Simulation summary

## substitutionally doped 2H-MoS2 (P63/mmc, Se on S, site fraction 6.25%, N_Se = 2.3×10²¹ cm⁻³), bulk layered crystal, periodic array of neutral dopants, at the undoped r2SCAN+rVV10 lattice, no spin-orbit coupling
r²SCAN on r²SCAN+rVV10 geometries results
remark: not checked against measurements
host-core-aligned shift of the valence band maximum (VBM) with doping: 0.003 eV
valence-band-edge spectral weight after doping: 100 %
Se share of the VB edge: 1.4 %
conduction-band shift ΔEc relative to the undoped crystal, aligned at the host cores: -0.022 eV
spectral weight retained by the conduction band edge: 99 %
CBM weight on Se: 3.4 %

## hexagonal 2H-WSe2 (P63/mmc) with Se sites 1% occupied by O (3.2×10²⁰ dopants/cm³), bulk layered crystal, periodic array of neutral dopants, at the undoped r2SCAN+rVV10 lattice, no spin-orbit coupling
r²SCAN on r²SCAN+rVV10 geometries results
remark: not checked against measurements
host-core-aligned shift of the valence band maximum (VBM) with doping: 0.022 eV
valence-band-edge spectral weight after doping: 98 %
O share of the VB edge: 0.7 %
conduction-band shift ΔEc relative to the undoped crystal, aligned at the host cores: 0.018 eV
spectral weight retained by the conduction band edge: 97 %
CBM weight on O: 0.2 %

## CdTe (F-43m) with I on 1.56% of the Te sites (2.3×10²⁰ cm⁻³), periodic array of neutral dopants, at the undoped r2SCAN+rVV10 lattice, no spin-orbit coupling
DFT (r2SCAN) results
remark: not checked against measurements
host-core-aligned shift of the valence band maximum (VBM) with doping: -0.022 eV
valence-band-edge spectral weight after doping: 97 %
I share of the VB edge: 0.2 %
conduction-band shift ΔEc relative to the undoped crystal, aligned at the host cores: -0.029 eV
spectral weight retained by the conduction band edge: 100 %
CBM weight on I: 0.5 %

## Ta-doped cubic SrTiO3 (Pm-3m) with 12.5% of the Ti sites substituted (2.1×10²¹ cm⁻³), periodic array of neutral dopants, at the undoped r2SCAN lattice, no spin-orbit coupling
HSE06 on r²SCAN geometries results
remark: not checked against measurements; forms that distort the whole host were lower
host-core-aligned shift of the valence band maximum (VBM) with doping: -0.185 eV
valence-band-edge spectral weight after doping: 100 %
Ta share of the VB edge: 0.0 %
conduction-band shift ΔEc relative to the undoped crystal, aligned at the host cores: -0.004 eV
spectral weight retained by the conduction band edge: 94 %
CBM weight on Ta: 11 %

## 2H-WS2 (P63/mmc) with Cl on 2.08% of the S sites (7.7×10²⁰ cm⁻³), bulk layered crystal, periodic array of neutral dopants, at the undoped r2SCAN+rVV10 lattice, site symmetry 3m, no spin-orbit coupling
LAK on r²SCAN+rVV10 geometries results
remark: not checked against measurements; another form is close in energy, and other methods may prefer it; its carriers are neither clearly free nor bound
host-core-aligned shift of the valence band maximum (VBM) with doping: -0.032 eV
valence-band-edge spectral weight after doping: 99 %
Cl share of the VB edge: 0.2 %
spin splitting at the top of the valence band (E_minority − E_majority): 0.031 eV
conduction-band shift ΔEc relative to the undoped crystal, aligned at the host cores: -0.074 eV
spectral weight retained by the conduction band edge: 88 %

## hexagonal 2H-WSe2 (P63/mmc) with W sites 4.17% occupied by Ru (6.7×10²⁰ dopants/cm³), bulk layered crystal, periodic array of neutral dopants, at the undoped r2SCAN+rVV10 lattice, site symmetry mm2, no spin-orbit coupling
r²SCAN on r²SCAN+rVV10 geometries results
remark: not checked against measurements; another form is close in energy, and other methods may prefer it
host-core-aligned shift of the valence band maximum (VBM) with doping: -0.103 eV
valence-band-edge spectral weight after doping: 82 %
Ru share of the VB edge: 5.0 %
conduction-band shift ΔEc relative to the undoped crystal, aligned at the host cores: -0.065 eV
spectral weight retained by the conduction band edge: 81 %
CBM weight on Ru: 6.7 %

## bulk InAs (F-43m) in which 1.56% of the indium sites are occupied by mercury (impurity density 2.8×10²⁰ cm⁻³), periodic array of neutral dopants, at the undoped r2SCAN+rVV10 lattice, no spin-orbit coupling
DFT (r2SCAN) results
remark: not checked against measurements
host-core-aligned shift of the valence band maximum (VBM) with doping: 0.066 eV
valence-band-edge spectral weight after doping: 93 %
Hg share of the VB edge: 2.6 %
conduction-band shift ΔEc relative to the undoped crystal, aligned at the host cores: 0.018 eV
spectral weight retained by the conduction band edge: 100 %
CBM weight on Hg: 0.6 %

## bulk BAs (F-43m) in which Cd substitutes for 6.25% of the B (N_Cd = 2.3×10²¹ cm⁻³), periodic array of neutral dopants, at the undoped r2SCAN lattice, no spin-orbit coupling
DFT (r2SCAN) results
remark: not checked against measurements
host-core-aligned shift of the valence band maximum (VBM) with doping: 0.549 eV
valence-band-edge spectral weight after doping: 68 %
Cd share of the VB edge: 10 %
conduction-band shift ΔEc relative to the undoped crystal, aligned at the host cores: 0.159 eV
spectral weight retained by the conduction band edge: 90 %
CBM weight on Cd: 4.3 %

## GaAlAs2:Cd (P-4m2, [Cd] = 6.8×10²⁰ cm⁻³, 6.25% of Al sites), ordered alloy, periodic array of neutral dopants, at the undoped r2SCAN lattice, no spin-orbit coupling
LAK on r²SCAN geometries results
remark: not checked against measurements
host-core-aligned shift of the valence band maximum (VBM) with doping: 0.133 eV
valence-band-edge spectral weight after doping: 88 %
Cd share of the VB edge: 4.0 %
conduction-band shift ΔEc relative to the undoped crystal, aligned at the host cores: 0.035 eV
spectral weight retained by the conduction band edge: 97 %
CBM weight on Cd: 0.2 %

## cubic SrTiO3 (Pm-3m) with Si on 3.7% of the Ti sites (6.2×10²⁰ cm⁻³), periodic array of neutral dopants, at the undoped r2SCAN lattice, no spin-orbit coupling
DFT (r2SCAN) results
remark: not checked against measurements
host-core-aligned shift of the valence band maximum (VBM) with doping: 0.040 eV
valence-band-edge spectral weight after doping: 99 %
Si share of the VB edge: 0.0 %
conduction-band shift ΔEc relative to the undoped crystal, aligned at the host cores: 0.017 eV
spectral weight retained by the conduction band edge: 93 %
CBM weight on Si: 0.0 %

## V-doped β-Ga2O3 (C2/m, 8.33% of Ga sites substituted, 3.2×10²¹ cm⁻³), periodic array of neutral dopants, site beside 6 O, at the undoped r2SCAN lattice, no spin-orbit coupling
TASK on r²SCAN geometries results
remark: not checked against measurements
host-core-aligned shift of the valence band maximum (VBM) with doping: -0.030 eV
valence-band-edge spectral weight after doping: 98 %
V share of the VB edge: 0.3 %
spin splitting at the top of the valence band (E_minority − E_majority): -0.012 eV
conduction-band shift ΔEc relative to the undoped crystal, aligned at the host cores: 0.231 eV
spectral weight retained by the conduction band edge: 95 %

## bulk AlSb (F-43m) in which Si substitutes for 6.25% of the Al (N_Si = 1.1×10²¹ cm⁻³), periodic array of neutral dopants, at the undoped r2SCAN+rVV10 lattice, no spin-orbit coupling
TASK on r²SCAN geometries results
remark: not checked against measurements
host-core-aligned shift of the valence band maximum (VBM) with doping: -0.038 eV
valence-band-edge spectral weight after doping: 99 %
Si share of the VB edge: 0.7 %
spin splitting at the top of the valence band (E_minority − E_majority): 0.022 eV

## 3C-SiC (F-43m) with V on 3.12% of the Si sites (1.5×10²¹ cm⁻³), periodic array of neutral dopants, at the undoped r2SCAN lattice, site symmetry -42m, no spin-orbit coupling
LAK on r²SCAN geometries results
remark: not checked against measurements; another form is close in energy, and other methods may prefer it
host-core-aligned shift of the valence band maximum (VBM) with doping: -0.112 eV
valence-band-edge spectral weight after doping: 94 %
V share of the VB edge: 2.6 %
spin splitting at the top of the valence band (E_minority − E_majority): 0.008 eV
conduction-band shift ΔEc relative to the undoped crystal, aligned at the host cores: -0.035 eV
spectral weight retained by the conduction band edge: 88 %

## cubic ZnS (F-43m) with Al on 1.56% of the Zn sites (4.0×10²⁰ cm⁻³), periodic array of neutral dopants, at the undoped r2SCAN lattice, no spin-orbit coupling
LAK on r²SCAN geometries results
remark: not checked against measurements
host-core-aligned shift of the valence band maximum (VBM) with doping: -0.025 eV
valence-band-edge spectral weight after doping: 96 %
Al share of the VB edge: 0.0 %
conduction-band shift ΔEc relative to the undoped crystal, aligned at the host cores: -0.034 eV
spectral weight retained by the conduction band edge: 99 %
CBM weight on Al: 1.1 %

## Nb-doped cubic SrTiO3 (Pm-3m) with 12.5% of the Ti sites substituted (2.1×10²¹ cm⁻³), periodic array of neutral dopants, at the undoped r2SCAN lattice, no spin-orbit coupling
HSE06 on r²SCAN geometries results
remark: not checked against measurements; forms that distort the whole host were lower
host-core-aligned shift of the valence band maximum (VBM) with doping: -0.175 eV
valence-band-edge spectral weight after doping: 100 %
Nb share of the VB edge: 0.0 %
conduction-band shift ΔEc relative to the undoped crystal, aligned at the host cores: -0.121 eV
spectral weight retained by the conduction band edge: 79 %
CBM weight on Nb: 20 %

## InAlP2:Zn (P-4m2, 12.5% of In sites, [Zn] = 1.4×10²¹ cm⁻³), ordered alloy, periodic array of neutral dopants, at the undoped r2SCAN lattice, no spin-orbit coupling
DFT (r2SCAN) results
remark: not checked against measurements
host-core-aligned shift of the valence band maximum (VBM) with doping: 0.117 eV
valence-band-edge spectral weight after doping: 97 %
Zn share of the VB edge: 3.8 %
conduction-band shift ΔEc relative to the undoped crystal, aligned at the host cores: 0.118 eV
spectral weight retained by the conduction band edge: 100 %
CBM weight on Zn: 2.7 %